Task: estimate the r2SCAN+rVV10 result for the etch step (*O)SiF3 + HF(g) → *OH + SiF4(g) (HF breaking the last Si-O back bond, with a neighbouring group of the surface as the proton's relay; once the site has reacted with 2 HF) on α-quartz SiO2(10-10) with 7.6 vicinal silanols per nm² (1.31 nm² cell) (remark: this method missed its lab check on barriers; a better way to the gas may need less; a higher saddle may lie on the way; other bonds change too; the saddle covers only a later part of the step).
Answer: maximum energy increase from any state to any later state along the reaction path, counting desorption 0.68 eV

Q: What does RPBE on rescaled rev-vdW-DF2 geometries give for inward diffusion of N at the Si-terminated (021) facet of C49-TiSi₂ (axes a < c < b, 1.2 N atoms/nm², from its most stable site up to 2.37 Å deep to that 2.37 to 4.73 Å deep) (remark: not checked against measurements; the real surface would probably be partly covered by its own adatoms)?
A: The overall ΔE‡ (no ZPE correction) is 1.52 eV.

Task: estimate the rev-vdW-DF2//r2SCAN+rVV10 result for the ligand transfer F* + AlCl(CH3)2 → Cl* + AlF(CH3)2, which hands Cl to a top Al atom (originally bonded to 4 F and 2 O) on amorphous AlOF (1.39 nm² slab cell) (remark: r2SCAN+rVV10 missed its lab check on barriers; a higher saddle may lie on the way; a lower path may exist; a more strongly bound state lies off this path; one site of one small amorphous model; the barrier may be largely the molecule's release from another site; the starting site has a lower form).
Answer: highest overall barrier between any state and a later state, with the desorption step counted 1.80 eV

Q: What does r2SCAN+rVV10 give for the etch step (*Si)2(*SiH)Si• + F2(g) → (*Si)2(*SiH)SiF + F(g) (the dangling bond taking F from F2) on H/Si(100)-(2×1) with H-Si-Si-H dimers (A_cell = 1.18 nm²) (remark: this method missed its lab check on barriers; no saddle was found; other bonds change too; semilocal DFT tends to lower or remove radicals' barriers)?
A: The maximum energy increase from any state to any later state along the reaction path, counting desorption is 4.03 eV.

Task: estimate the r2SCAN+rVV10 result for the ligand transfer F* + TiCl4 → Cl* + TiFCl3, which hands Cl to a top Sc atom (originally bonded to 5 F) on fivefold-coordinated site on ScF₃(100) (1.62 nm² slab cell) (remark: this method missed its lab check on barriers; a higher saddle may lie on the way; a lower path may exist; a more strongly bound state lies off this path).
Answer: highest overall barrier between any state and a later state, with the desorption step counted 1.56 eV

Task: estimate the RPBE on rescaled rev-vdW-DF2 geometries result for inward diffusion of N at the Si-terminated IrSi(011) surface (axes b < a < c, the most weakly bound atom of an adsorbed layer of 5.1 N atoms/nm² (4 per cell), with the others left on the surface, from its most stable site up to 2.15 Å deep to that 2.15 to 4.3 Å deep) (remark: not checked against measurements; the layer reconstructs the surface, and other reconstructions may be lower; a whole plane shifted sideways, so it may depend on the slab's size; metastable, as a structure with another adatom moved lies lower).
Answer: overall ΔE‡ (no ZPE correction) 1.60 eV

Task: estimate the r2SCAN+rVV10 result for the reaction O-H* + Ta(NMe2)5 → O-Ta(NMe2)4* + HNMe2 (first ligand exchange) on amorphous InGaZnO4 with 6.9 OH per nm² (1.16 nm² cell) (remark: this method missed its lab check on barriers; a barrierless path may exist; one patch of a glass that a learned potential made; other bonds change too; the saddle may be that of another motion).
Answer: energetic span δE, max(Ej − Ei) with state j after state i, desorption included 0.53 eV

Q: What does BEEF-vdW on rescaled rev-vdW-DF2 geometries give for inward diffusion of N at the Al/Ir-terminated IrAl(110) surface (the most weakly bound atom of an adsorbed layer of 5.9 N atoms/nm² (3 per cell), with the others left on the surface, from its most stable site on the surface to that up to 2.15 Å deep) (remark: not checked against measurements; the layer reconstructs the surface, and other reconstructions may be lower; metastable, as a structure with two adatoms bonded lies lower; a lower route may have been missed; the saddle leads to a state with another adatom moved)?
A: The overall ΔE‡ (no ZPE correction) is 1.82 eV.

Task: estimate the HSE06-D3(BJ)//r2SCAN+rVV10 result for the ligand transfer F* + BCl3 → Cl* + BFCl2, which hands Cl to a top Sn atom (originally bonded to 6 F; already with 1 Cl in place of as many F) on SnF4(001) (1.65 nm² cell) (remark: r2SCAN+rVV10 missed its lab check on barriers; the product has a lower form).
Answer: highest overall barrier between any state and a later state, with the desorption step counted 1.38 eV

Task: estimate the BEEF-vdW on rescaled rev-vdW-DF2 geometries result for outward phosphorus transport at the (111)-oriented rhodium surface (P coverage 1.8 nm⁻², outward, lowest-energy site at 2.15–4.3 Å depth → lowest-energy surface site) (remark: not checked against measurements; the saddle leads to a state with a displaced host atom).
Answer: overall ΔE‡ (no ZPE correction) 0.75 eV

Task: estimate the BEEF-vdW on rescaled rev-vdW-DF2 geometries result for migration of the F atom deeper into ScSi at its Sc-terminated (010) surface (setting with b > a > c, 1.7 F per nm², inward path from the most stable surface site to the most stable site up to 2.15 Å deep) (remark: not checked against measurements; the saddle leads to a state with a displaced host atom).
Answer: overall ΔE‡ (no ZPE correction) 3.72 eV

Q: What does r2SCAN+rVV10 on rescaled rev-vdW-DF2 geometries give for B migration toward the Al/Co-terminated (110) face of CoAl from just beneath it (1.5 B atoms/nm², from the most stable subsurface site within 2.15 Å of the surface to the most stable surface site) (remark: not checked against measurements; the slab may have a lower magnetic state; run without spin, though it may be magnetic; a host atom moved far off its site)?
A: The overall ΔE‡ (no ZPE correction) is 1.21 eV.